DFT results

Within HSE, a (001)-oriented NbNi₂ surface [I4/mmm] (3.9 Å film) is found to have a mean density of states in a window of roughly ±0.2 eV centred on E_F of 0.894 states/eV per atom.